We ran DFT (r2SCAN) on self-trapped holes (a peroxide at charge +2) in amorphous In-Ga-Zn oxide (In:Ga:Zn = 5:1:6) (charge +2, as a peroxide ion, with O bonded to Zn at 2.05 Å, In at 2.15 Å, and O bonded to Zn at 1.99 Å, In at 2.12 Å) (remark: a learned potential made the glass; the holes would rather be in the valence band) and found that its r(O–O) is 1.475 Å, its ω<sub>max</sub> of the defect (harmonic, host fixed) is 894 1/cm and its average Bader charge of those O atoms is -0.70 e.

When self-trapped holes (a peroxide at charge +2) in amorphous In-Zn oxide (In:Zn = 1:2) (charge +2, as a peroxide ion, with O bonded to In at 2.20 Å, In at 2.38 Å, and O bonded to Zn at 1.98 Å, Zn at 1.98 Å, In at 2.36 Å) is calculated with DFT (r2SCAN) (remark: a learned potential made the glass; the holes would rather be in the valence band), the r(O–O) is 1.503 Å, the ω<sub>max</sub> of the defect (harmonic, host fixed) is 831 1/cm and the average Bader charge of those O atoms is -0.71 e.

We ran DFT (r2SCAN) on low-density amorphous InGaZnO<sub>4</sub> (4.75 g/cm³) containing one interstitial O<sub>2</sub> molecule (in charge state 0, as molecular O<sub>2</sub> with triplet spin and no metal–oxygen bonds) (remark: a learned potential made the glass) and found that its r(O–O) is 1.206 Å, its ω<sub>max</sub> of the defect (harmonic, host fixed) is 1599 1/cm and its average Bader charge of those O atoms is -0.01 e.

We ran DFT (r2SCAN) on an interstitial O2 molecule in amorphous Ga-Zn oxide (Ga:Zn = 1:1) (charge -1, as a superoxide ion, with O bonded to Ga at 2.14 Å, Zn at 2.33 Å, and O bonded to Ga at 2.03 Å, Ga at 2.16 Å) (remark: a learned potential made the glass) and found that its r(O–O) is 1.320 Å, its ω<sub>max</sub> of the defect (harmonic, host fixed) is 1146 1/cm and its average Bader charge of those O atoms is -0.42 e.

We ran DFT (r2SCAN) on O_i in a-In-Ga-Zn-O (In:Ga:Zn = 4:2:3) (charge 0, as a peroxide ion, with O bonded to Ga at 1.92 Å, Zn at 2.08 Å, and O bonded to Zn at 1.94 Å, Zn at 1.99 Å) (remark: a learned potential made the glass) and found that its r(O–O) is 1.480 Å, its ω<sub>max</sub> of the defect (harmonic, host fixed) is 882 1/cm and its average Bader charge of those O atoms is -0.72 e.

When self-trapped holes (a peroxide at charge +2) in amorphous In2O3 (charge +2, as a peroxide ion, with O bonded to In at 2.18 Å, In at 2.31 Å, In at 2.44 Å, and O bonded to In at 2.25 Å, In at 2.26 Å, In at 2.51 Å) is calculated with DFT (r2SCAN) (remark: a learned potential made the glass), the r(O–O) is 1.513 Å, the ω<sub>max</sub> of the defect (harmonic, host fixed) is 815 1/cm and the average Bader charge of those O atoms is -0.74 e.

When amorphous In-Ga-O (In:Ga = 1:1) containing one interstitial O<sub>2</sub> molecule (in charge state 0, as molecular O<sub>2</sub> with triplet spin and no metal–oxygen bonds) is calculated with DFT (r2SCAN) (remark: a learned potential made the glass), the r(O–O) is 1.214 Å, the ω<sub>max</sub> of the defect (harmonic, host fixed) is 1495 1/cm and the average Bader charge of those O atoms is -0.10 e.

When amorphous Ga-Zn-O (Ga:Zn = 2:1) containing one interstitial O<sub>2</sub> molecule (charge 0, as a triplet O2 molecule, with O bonded to Zn at 2.44 Å, and O bonded to no metal) is calculated with DFT (r2SCAN) (remark: a learned potential made the glass), the r(O–O) is 1.210 Å, the ω<sub>max</sub> of the defect (harmonic, host fixed) is 1552 1/cm and the average Bader charge of those O atoms is -0.05 e.

When amorphous In-Zn-O (In:Zn = 2:1) containing one interstitial O<sub>2</sub> molecule (charge 0, as a triplet O2 molecule, with O bonded to no metal, and O bonded to Zn at 2.27 Å, Zn at 2.45 Å) is calculated with DFT (r2SCAN) (remark: a learned potential made the glass), the r(O–O) is 1.219 Å, the ω<sub>max</sub> of the defect (harmonic, host fixed) is 1459 1/cm and the average Bader charge of those O atoms is -0.10 e.

We ran DFT (r2SCAN) on interstitial O in amorphous In-Ga-Zn oxide (In:Ga:Zn = 1:1:4) (charge 0, as a peroxide ion, with O bonded to Zn at 2.09 Å, Zn at 2.48 Å, In at 2.58 Å, and O bonded to Zn at 2.07 Å, In at 2.20 Å, In at 2.23 Å) (remark: a learned potential made the glass) and found that its r(O–O) is 1.489 Å, its ω<sub>max</sub> of the defect (harmonic, host fixed) is 814 1/cm and its average Bader charge of those O atoms is -0.71 e.

When self-trapped holes (a peroxide at charge +2) in amorphous In-Ga-Zn oxide (In:Ga:Zn = 2:3:1) (charge +2, as a peroxide ion, with O bonded to Ga at 1.91 Å, Ga at 2.11 Å, and O bonded to Zn at 1.92 Å, In at 2.06 Å) is calculated with DFT (r2SCAN) (remark: a learned potential made the glass; the holes would rather be in the valence band), the r(O–O) is 1.476 Å, the ω<sub>max</sub> of the defect (harmonic, host fixed) is 869 1/cm and the average Bader charge of those O atoms is -0.70 e.

We ran DFT (r2SCAN) on O_i in a-In-Ga-Zn-O (In:Ga:Zn = 4:1:1) (charge 0, as a peroxide ion, with O bonded to In at 2.22 Å, In at 2.30 Å, In at 2.30 Å, and O bonded to In at 2.16 Å, In at 2.17 Å) (remark: a learned potential made the glass) and found that its r(O–O) is 1.473 Å, its ω<sub>max</sub> of the defect (harmonic, host fixed) is 893 1/cm and its average Bader charge of those O atoms is -0.71 e.

We ran DFT (r2SCAN) on amorphous In-Zn-O (In:Zn = 1:1) containing one interstitial O<sub>2</sub> molecule (charge -1, as a superoxide ion, with O bonded to Zn at 2.11 Å, Zn at 2.46 Å, and O bonded to Zn at 2.15 Å, In at 2.61 Å) (remark: a learned potential made the glass) and found that its r(O–O) is 1.331 Å, its ω<sub>max</sub> of the defect (harmonic, host fixed) is 1149 1/cm and its average Bader charge of those O atoms is -0.43 e.

We ran DFT (r2SCAN) on O interstitial in amorphous Ga-Zn-O (Ga:Zn = 1:5) (charge 0, as a peroxide ion, with O bonded to Zn at 2.03 Å, Zn at 2.04 Å, and O bonded to Zn at 1.90 Å, Zn at 2.16 Å) (remark: a learned potential made the glass) and found that its r(O–O) is 1.495 Å, its ω<sub>max</sub> of the defect (harmonic, host fixed) is 857 1/cm and its average Bader charge of those O atoms is -0.71 e.

When O_i in a-In-Ga-Zn-O (In:Ga:Zn = 1:4:1) (charge 0, as a peroxide ion, with O bonded to Ga at 1.84 Å, Zn at 2.04 Å, and O bonded to In at 2.22 Å, Ga at 2.28 Å) is calculated with DFT (r2SCAN) (remark: a learned potential made the glass), the r(O–O) is 1.497 Å, the ω<sub>max</sub> of the defect (harmonic, host fixed) is 814 1/cm and the average Bader charge of those O atoms is -0.72 e.

When O interstitial in amorphous In-Ga-O (In:Ga = 1:2) (charge 0, as a peroxide ion, with O bonded to Ga at 1.97 Å, Ga at 1.99 Å, and O bonded to Ga at 2.13 Å, In at 2.23 Å) is calculated with DFT (r2SCAN) (remark: a learned potential made the glass), the r(O–O) is 1.470 Å, the ω<sub>max</sub> of the defect (harmonic, host fixed) is 901 1/cm and the average Bader charge of those O atoms is -0.72 e.

We ran DFT (r2SCAN) on an interstitial O2 molecule in amorphous Ga2O3 (charge -1, as a superoxide ion, with O bonded to Ga at 2.11 Å, and O bonded to Ga at 2.07 Å) (remark: a learned potential made the glass) and found that its r(O–O) is 1.321 Å, its ω<sub>max</sub> of the defect (harmonic, host fixed) is 1180 1/cm and its average Bader charge of those O atoms is -0.40 e.

When O_i in a-In-Ga-Zn-O (In:Ga:Zn = 1:2:1) (charge 0, as a peroxide ion, with O bonded to In at 2.14 Å, In at 2.20 Å, and O bonded to Zn at 2.01 Å, Zn at 2.21 Å, In at 2.25 Å) is calculated with DFT (r2SCAN) (remark: a learned potential made the glass), the r(O–O) is 1.463 Å, the ω<sub>max</sub> of the defect (harmonic, host fixed) is 917 1/cm and the average Bader charge of those O atoms is -0.70 e.

When an interstitial O<sub>2</sub> molecule in a-InGaZnO of composition In:Ga:Zn = 10:1:1 (charge 0, as a triplet O2 molecule, with O bonded to In at 2.54 Å, and O bonded to Zn at 2.39 Å) is calculated with DFT (r2SCAN) (remark: a learned potential made the glass), the r(O–O) is 1.219 Å, the ω<sub>max</sub> of the defect (harmonic, host fixed) is 1451 1/cm and the average Bader charge of those O atoms is -0.11 e.

When a peroxide O-O dimer (self-trapped holes, defect charge +2) in amorphous In-Ga-O (1:5 In:Ga) (charge +2, as a peroxide ion, with O bonded to Ga at 1.89 Å, Ga at 1.99 Å, and O bonded to Ga at 2.07 Å, Ga at 2.19 Å, In at 2.29 Å) is calculated with DFT (r2SCAN) (remark: a learned potential made the glass), the r(O–O) is 1.476 Å, the ω<sub>max</sub> of the defect (harmonic, host fixed) is 875 1/cm and the average Bader charge of those O atoms is -0.70 e.

We ran DFT (r2SCAN) on O_i in a-In-Ga-Zn-O (In:Ga:Zn = 3:1:1) (charge 0, as a peroxide ion, with O bonded to In at 2.23 Å, In at 2.26 Å, and O bonded to In at 2.08 Å, Ga at 2.14 Å) (remark: a learned potential made the glass) and found that its r(O–O) is 1.488 Å, its ω<sub>max</sub> of the defect (harmonic, host fixed) is 874 1/cm and its average Bader charge of those O atoms is -0.71 e.

We ran DFT (r2SCAN) on an interstitial O2 molecule in amorphous In-Ga-Zn oxide (In:Ga:Zn = 2:1:2) (charge 0, as a triplet O2 molecule, with O bonded to Zn at 2.35 Å, and O bonded to In at 2.56 Å) (remark: a learned potential made the glass) and found that its r(O–O) is 1.221 Å, its ω<sub>max</sub> of the defect (harmonic, host fixed) is 1446 1/cm and its average Bader charge of those O atoms is -0.11 e.

When an interstitial O2 molecule in amorphous In-Ga oxide (In:Ga = 2:1) (charge 0, as a triplet O2 molecule, with O bonded to Ga at 2.33 Å, and O bonded to In at 2.41 Å) is calculated with DFT (r2SCAN) (remark: a learned potential made the glass), the r(O–O) is 1.226 Å, the ω<sub>max</sub> of the defect (harmonic, host fixed) is 1423 1/cm and the average Bader charge of those O atoms is -0.11 e.

We ran DFT (r2SCAN) on O_i in a-In-Ga-Zn-O (In:Ga:Zn = 1:1:2) (charge 0, as a peroxide ion, with O bonded to Ga at 1.97 Å, Ga at 2.05 Å, and O bonded to Ga at 1.92 Å, Zn at 1.95 Å) (remark: a learned potential made the glass) and found that its r(O–O) is 1.469 Å, its ω<sub>max</sub> of the defect (harmonic, host fixed) is 908 1/cm and its average Bader charge of those O atoms is -0.71 e.

When an interstitial O<sub>2</sub> molecule in a-InGaZnO of composition In:Ga:Zn = 1:3:6 (charge -1, as a superoxide ion, with O bonded to Ga at 2.20 Å, In at 2.51 Å, and O bonded to Ga at 2.10 Å, In at 2.62 Å) is calculated with DFT (r2SCAN) (remark: a learned potential made the glass), the r(O–O) is 1.338 Å, the ω<sub>max</sub> of the defect (harmonic, host fixed) is 1150 1/cm and the average Bader charge of those O atoms is -0.42 e.

We ran DFT (r2SCAN) on amorphous In-Zn-O (In:Zn = 1:5) containing one interstitial O<sub>2</sub> molecule (charge -2, as a peroxide ion, with O bonded to Zn at 1.97 Å, Zn at 1.98 Å, and O bonded to Zn at 2.13 Å, In at 2.19 Å, Zn at 2.37 Å) (remark: a learned potential made the glass) and found that its r(O–O) is 1.484 Å, its ω<sub>max</sub> of the defect (harmonic, host fixed) is 870 1/cm and its average Bader charge of those O atoms is -0.71 e.

When an interstitial O<sub>2</sub> molecule in a-InGaZnO of composition In:Ga:Zn = 1:3:2 (in charge state 0, as molecular O<sub>2</sub> with triplet spin and no metal–oxygen bonds) is calculated with DFT (r2SCAN) (remark: a learned potential made the glass), the r(O–O) is 1.209 Å, the ω<sub>max</sub> of the defect (harmonic, host fixed) is 1549 1/cm and the average Bader charge of those O atoms is -0.07 e.

When a peroxide O-O dimer (self-trapped holes, defect charge +2) in amorphous In-Ga-O (3:1 In:Ga) (charge +2, as a peroxide ion, with O bonded to In at 2.26 Å, and O bonded to Ga at 1.89 Å, In at 2.12 Å) is calculated with DFT (r2SCAN) (remark: a learned potential made the glass), the r(O–O) is 1.488 Å, the ω<sub>max</sub> of the defect (harmonic, host fixed) is 858 1/cm and the average Bader charge of those O atoms is -0.71 e.

We ran DFT (r2SCAN) on an interstitial O2 molecule in amorphous In-Ga-Zn oxide (In:Ga:Zn = 3:1:2) (charge -1, as a superoxide ion, with O bonded to Zn at 2.12 Å, In at 2.21 Å, and O bonded to In at 2.26 Å, In at 2.45 Å) (remark: a learned potential made the glass) and found that its r(O–O) is 1.322 Å, its ω<sub>max</sub> of the defect (harmonic, host fixed) is 1158 1/cm and its average Bader charge of those O atoms is -0.42 e.

When a peroxide O-O dimer (self-trapped holes, defect charge +2) in amorphous Ga-Zn-O (1:2 Ga:Zn) (charge +2, as a peroxide ion, with O bonded to Zn at 1.98 Å, Zn at 2.10 Å, and O bonded to Ga at 1.95 Å, Zn at 2.14 Å, Zn at 2.26 Å) is calculated with DFT (r2SCAN) (remark: a learned potential made the glass; the holes would rather be in the valence band), the r(O–O) is 1.500 Å, the ω<sub>max</sub> of the defect (harmonic, host fixed) is 812 1/cm and the average Bader charge of those O atoms is -0.70 e.

We ran DFT (r2SCAN) on an interstitial O<sub>2</sub> molecule in a-InGaZnO of composition In:Ga:Zn = 5:1:3 (charge -1, as a superoxide ion, with O bonded to In at 2.27 Å, In at 2.35 Å, and O bonded to Zn at 2.11 Å, Zn at 2.29 Å) (remark: a learned potential made the glass) and found that its r(O–O) is 1.337 Å, its ω<sub>max</sub> of the defect (harmonic, host fixed) is 1119 1/cm and its average Bader charge of those O atoms is -0.42 e.

When a peroxide O-O dimer (self-trapped holes, defect charge +2) in amorphous In-Zn-O (1:3 In:Zn) (charge +2, as a peroxide ion, with O bonded to Zn at 2.01 Å, Zn at 2.11 Å, In at 2.31 Å, and O bonded to Zn at 2.01 Å, In at 2.35 Å) is calculated with DFT (r2SCAN) (remark: a learned potential made the glass), the r(O–O) is 1.498 Å, the ω<sub>max</sub> of the defect (harmonic, host fixed) is 823 1/cm and the average Bader charge of those O atoms is -0.72 e.